interstitial C impurity at the asymmetric Σ75 grain boundary (3 -4 0)/(2 -11 10) of bcc W, misorientation angle 52.2°, stability rank 122 (of 135 sites, from the most stable down) by ML interatomic potential, 0.66 solute atoms per nm² of area / PBEsol (remark: not checked against measurements) / ΔE_seg (reference: solute at its most stable site in bulk W, negative = favourable): -0.30 eV